Computed values

Q: What does PBEsol give for diffusion of the Si self-interstitial along the coincidence interface of Si-terminated CoSi2(111) with N-terminated WC-type TaN(0001) (7:12 heterointerface supercell, azimuthal angle 10.9°, misfit strain of -2.2% and -2.2% accommodated in TaN) (remark: the same calculation in r2SCAN missed its lab check; an idealized interface; a path might leave an antisite behind; the defect's lowest form includes an antisite, and might come apart; a lower structure may exist; the clean interface may be only metastable)?
A: The migration barrier in the easiest direction minus the bulk's is -0.71 eV and the migration barrier in the easiest direction minus the bulk's, plus the segregation energy is -2.78 eV.

Task: estimate the r2SCAN+rVV10 result for substoichiometric polar Pca2_1 Hf0.5Zr0.5O2 with uncompensated oxygen vacancies occupying 3.12% of the O sublattice ((001) film, +2% biaxial strain, Hf16Zr16O62 SQS cell, single domain, axis 1 = long axis, axis 3 ∥ P (fluorite reference)) (remark: not checked against measurements).
Answer: elastic constant C11 287 GPa, elastic constant C22 361 GPa, elastic constant C33 316 GPa, elastic constant C23 103 GPa, elastic constant C13 76 GPa and elastic constant C12 93 GPa

Q: What does r2SCAN ΔSCF on r2SCAN+rVV10 geometries give for an O atom (in C5H10O2; bonded to H and C) of reacted tBuCOOH (turned into C6H13O2 (with CH3 from the slab, on Si)) on CH3-functionalized a-SiO2 with 4.1 Si-CH3 sites per nm² (surface concentration Γ = 0.69 nm⁻²) (remark: its lab check passed, but had no case like this; one small patch, and a learned potential made the glass; other products may be lower)?
A: The core-level O 1s binding energy (from the vacuum level of the adsorbate-free surface, calibrated to one measured line) is 537.83 eV, the core-level O 1s binding-energy shift (relative to the substrate's own line) is 0.50 eV, the initial-state part of the O 1s shift (relative to the substrate's own line) is 0.12 eV and the final-state (screening) part of the O 1s shift (relative to the substrate's own line) is 0.38 eV.

Task: estimate the r2SCAN on r2SCAN+rVV10 geometries result for a Si atom (in Cl3Si; bonded to 3 Cl, and to N of the surface) of reacted SiCl4 (split into Cl3Si (on N and Si) and Cl (on Si)) on pristine β-Si3N4(0001) (surface concentration Γ = 0.67 nm⁻²) (remark: the surface is metastable, as it has a lower form; other products may be lower).
Answer: Bader charge of Si (ground state) 2.93 e, Bader charge of Si (with the core hole, counting its charge) 2.46 e and adsorbate's gain of Bader electrons with the core hole (which overstates the charge transfer) 0.46

Q: What does r2SCAN-D4//ωB97X-D3(BJ) give for the gas-phase ion-pair formation e⁻ + YCl2(NHMe) → YCl2⁻ + NHMe⁺ (rearranged) + e⁻ (remark: not checked against measurements)?
A: The thermochemical threshold energy at 0 K is 8.84 eV.

Q: What does HSE06 on r2SCAN geometries give for a Zn atom (bonded to 4 O; 3.95 Å from the defect) at an O vacancy (charge 0; the missing O was bonded to 2 In, 1 Ga and 1 Zn; nearest metals Ga at 1.5 Å, Zn at 1.8 Å, In at 2.0 Å, In at 2.5 Å and Zn at 3.3 Å) in melt-quenched amorphous InGaZnO4 (quench rate 3 K/ps) (remark: such values missed their lab check; a learned potential made the glass)?
A: The quadrupole coupling C_Q of ⁶⁷Zn is -17.5 MHz.

Task: estimate the HSE06 on r2SCAN+rVV10 geometries result for cubic (B1) AlN with 12.5% Be on the cation sublattice and 4.17% compensating vacancies on the N sublattice (0 GPa, Al42Be6N46 quasirandom supercell, single configuration) (remark: this method missed its lab check).
Answer: calculated band gap (counting any defect levels) 2.58 eV

Task: estimate the HSE06-D3(BJ)//r2SCAN+rVV10 result for the reaction SiH2Cl* → SiHCl* + H* (decomposition of an adsorbed fragment; the group's H moves to a surface Si atom that is bonded to its site, and its Si atom bonds to a surface Si atom that is bonded to its site) at neighbouring atoms of two dimers in one row (Si-SiH2Cl and Si-Cl) on otherwise unpassivated Si(001)-(2×1) (surface supercell of 2.36 nm²) (remark: r2SCAN+rVV10 missed its lab check on barriers; a bare dimer is flat rather than buckled in some state).
Answer: activation barrier 0.69 eV and reverse barrier 0.85 eV

Q: What does PBEsol ΔSCF on r2SCAN+rVV10 geometries give for a surface Ti atom (bonded to 8 Si, and to O of the adsorbate; level with the adsorbate-free surface's top heavy atom; one of 2 alike) beside intact adsorbed EtCOOH on clean C54 TiSi2(001) surface (surface concentration Γ = 0.64 nm⁻²) (remark: its lab check passed, but had no case like this; the thin slab distorts; the surface is metastable, as it has a lower form; a bond of the surface opens)?
A: The core-level Ti 2p3/2 binding-energy shift (relative to the substrate's own line) is 0.52 eV.

Task: estimate the optB88-vdW//rev-vdW-DF2 result for the CH3CH(CH)NCH adsorbate on the Al/Co-terminated CoAl(110) facet (remark: the same calculation in rev-vdW-DF2 missed its lab check).
Answer: formation energy (against CH4(g), NH3(g) and H2(g)) 3.70 eV

Q: What does ωB97M-V//ωB97X-D3(BJ) give for the gas-phase dissociation Ni(EtCp)(OH)⁻ → Ni(OH) + EtCp⁻ (remark: not checked against measurements; the double hybrid and the other functionals disagree)?
A: The dissociation energy at 0 K is 2.77 eV.

Task: estimate the r2SCAN + T-matrix and Boltzmann transport result for a substitutional lanthanum impurity in diamond (C) (charge state +1, free-carrier scattering neglected, defect concentration 1 × 10²⁰ cm⁻³) (remark: this method missed its lab check on dopants that give free carriers).
Answer: lattice thermal conductivity at 300 K (with only the defect's mass change) 512 W/(m K) and lattice thermal conductivity at 300 K (with only the defect's force-constant change) 766 W/(m K)

Q: What does HSE06 give for the complex formed by an oxygen-on-fluorine substitution and hydrogen at an interstitial site in fluorite CaF2 (energetically preferred configuration in each charge state) (remark: not checked against measurements)?
A: The transition level above valence band (+1/0) is 1.98 eV, the pressure coefficient of the transition level's height above the valence band (+1/0) is -22 meV/GPa and the pressure coefficient of the transition level's depth below the conduction band (+1/0) is 98 meV/GPa.

Task: estimate the transition-state theory on RPBE with r2SCAN+rVV10's prefactor result for a single Ti adatom at a close-packed step of Mo(110) (remark: the same calculation in r2SCAN+rVV10 missed its lab check on barriers).
Answer: rate per path of hopping along the step's foot (25 °C) 73000 s⁻¹, rate per path of hopping along the step's foot (100 °C) 2.5e+06 s⁻¹, rate per path of hopping along the step's foot (250 °C) 1.4e+08 s⁻¹ and rate per path of hopping along the step's foot (400 °C) 1.3e+09 s⁻¹

Task: estimate the r2SCAN+rVV10 result for a surface O atom (bonded to 3 Y, and to Mo of the adsorbate; 0.1 Å below the adsorbate-free surface's top heavy atom; one of 2 alike) beside reacted MoO2Cl2 (split into ClMoO2 (on O and Y) and Cl (on Y)) on Y2O3(111) (bixbyite, clean surface) (surface concentration Γ = 0.52 nm⁻²) (remark: other products may be lower).
Answer: shortest bond length O-Y 2.32 Å, longest bond length O-Y 2.72 Å and bond length O-Mo (to the adsorbate) 2.00 Å

Q: What does binary-encounter-Bethe (BEB) theory on Hartree-Fock orbitals with an ωB97M-V threshold give for gaseous Co(MeCp) (name: (methylcyclopentadienyl)cobalt) (remark: not checked against measurements; Hartree-Fock's electronic state may differ from DFT's)?
A: The total electron-impact ionization cross section at 50 eV is 15.8 Å², the total electron-impact ionization cross section at 70 eV is 17.0 Å², the total electron-impact ionization cross section at 100 eV is 16.9 Å², the total electron-impact ionization cross section at 200 eV is 14.0 Å², the total electron-impact ionization cross section at 500 eV is 8.64 Å² and the total electron-impact ionization cross section at 1000 eV is 5.37 Å².

Task: estimate the LAK on r2SCAN geometries result for an In atom (bonded to 6 O; to 5 O without the defect; 3.95 Å from the defect) at an O vacancy holding one H (charge +1; as H on metal; the missing O was bonded to 4 In; nearest metals In at 2.2 Å, In at 2.3 Å, In at 2.5 Å, In at 2.7 Å and Zn at 2.9 Å) in amorphous InZnO_x (In/Zn = 5/1) (remark: such values missed their lab check, which had only other elements; a learned potential made the glass).
Answer: quadrupole coupling C_Q of ¹¹⁵In 249 MHz

Q: What does r2SCAN+rVV10 with PBEsol's Born charges and ε∞ give for Ba-substituted perovskite SrTiO3 (1 Ba on Sr sites per 4 formula units) ((001) film at -2% biaxial strain, space group Cmm2, pseudocubic axes a ≤ b, single domain at 0 K and fixed strain) (remark: this method missed its lab check; for one orientation of the dopants; the cell is polar, so this may be a frozen ferroelectric's response; its symmetry isn't settled; omits the quantum motion that keeps real SrTiO3 non-polar)?
A: The permittivity between fields of ±1 MV/cm (normal to the film) is 43.1, the polarization induced by 1 MV/cm (normal to the film, in the stiffer sense) is 3.08 μC/cm² and the energy density stored at 1 MV/cm (normal to the film, in the stiffer sense) is 1.50 J/cm³.

Task: estimate the r2SCAN on r2SCAN+rVV10 geometries result for a C atom (bonded to O and Co, and to 3 Ru of the surface; one of 2 alike) of intact adsorbed CoCp(CO)2 on clean Ru(0001) (surface concentration Γ = 0.99 nm⁻²) (remark: at best metastable, as a reacted form is lower).
Answer: Bader charge of C (ground state) 0.41 e, Bader charge of C (with the core hole, counting its charge) -0.29 e and adsorbate's gain of Bader electrons with the core hole (which overstates the charge transfer) 1.10

Q: What does unimolecular rate theory on PBE0-D3(BJ) give for gaseous Zn(C2H5)Cl (at 10 Pa with 100 Pa N2 as the bath gas) (remark: the same calculation in ωB97M-V missed its lab check on main-group rates)?
A: The log10 of the total one-step unimolecular decomposition rate in s⁻¹ (100 °C) is -17.7, the log10 of the total one-step unimolecular decomposition rate in s⁻¹ (200 °C) is -11.1, the log10 of the total one-step unimolecular decomposition rate in s⁻¹ (300 °C) is -6.8, the log10 of the total one-step unimolecular decomposition rate in s⁻¹ (400 °C) is -3.7 and the temperature at which the total one-step unimolecular decomposition rate reaches 0.01 s⁻¹ is 470 °C.

Q: What does r2SCAN+rVV10 give for the reaction ZnCl2* + N2H4(g) → ZnCl2(N2H4)* at a top Zn atom (originally bonded to 3 O) on ZnO(10-10) (wurtzite, P6_3mc, bare surface) (cell area 1.34 nm²) (remark: not checked against measurements; a state may be metastable)?
A: The reaction energy of the ligand's uptake is -1.84 eV.

Task: estimate the r2SCAN+rVV10 + SOC result for Ni_Se in free-standing monolayer 1T-PtSe2 (remark: such values missed their lab check).
Answer: transition level above valence band (+1/0) -0.32 eV, transition level below conduction band (+1/0) 1.72 eV, transition level relative to the vacuum level (+1/0) -6.07 eV, transition level above valence band (0/-1) 1.39 eV, transition level below conduction band (0/-1) 0.01 eV and transition level relative to the vacuum level (0/-1) -4.36 eV

Q: What does r2SCAN+rVV10 give for Hf(NEtMe)4 adsorbed on fluorinated α-Al2O3(0001), with 15.3 bridging F per nm² (non-dissociative adsorption, θ = 0.73 nm⁻²)?
A: The shortest nonbonded distance from adsorbate H to surface F is 2.49 Å, the largest change in Hf-N bond length on adsorption is -0.012 Å and the largest change in C-C bond length on adsorption is -0.010 Å.

Q: What does one-shot HSE06 on r2SCAN+rVV10 orbitals and geometries give for a vacuum-separated HfO2 (111) slab containing 3 cation layers and constructed from the monoclinic structure (space group P21/c) (in-plane cell optimized, areas taken as A_0 (as cut), no surface passivation) (remark: this method missed its lab check; the k-mesh can miss a band edge)?
A: The ionisation energy (from the bulk band edge, mean of both faces) is 8.10 eV.